Calculated properties

MVS gives trigonal ordered HfS1.25Te0.75 (P3m1) (constrained to the Ti4S5Te3 lattice) a density of states within about 0.4 eV of the Fermi level of 0.232 states/eV per atom.
SCAN+rVV10 predicts that orthorhombic La3Y3Al2C2 (Fmmm) has a density of states within about 0.4 eV of the Fermi level of 0.540 states/eV per atom.
SG4 gives triclinic Pd6CuAg2Zn3 (P-1) a density of states within about 0.4 eV of the Fermi level of 0.456 states/eV per atom and an energy of mixing from Pd2CuZn and Pd2AgZn in the C2/m structure of 5.529 meV/atom.
DFT (PBEsol) gives cubic AgCr4NiSe8 (F-43m) (remark: doubtful) a density of states within about 0.4 eV of the Fermi level of 0.455 states/eV per atom, a spin polarisation near the Fermi level of 59.11 % and a largest spin moment on one atom of 2.678 μB.